Simulation summary

LiSi2As3 (space group Cmc21) was studied in LDA, where its shear modulus of elasticity equals 28 GPa and its E equals 73 GPa.
the (202̄3) ZnTi₃N₂ surface (space group P6₃/mmc) was studied in r2SCAN, where its surface energy per unit area equals 1.98 J/m^2.
BaRuO₄ (space group P2₁/c) was studied in r2SCAN, where its shear modulus of elasticity equals 18 GPa and its E equals 49 GPa.
Within r2SCAN, Y₂Ir₃Al (space group R3̄m) is found to have an atomic volume of 17.8 Å³ per atom.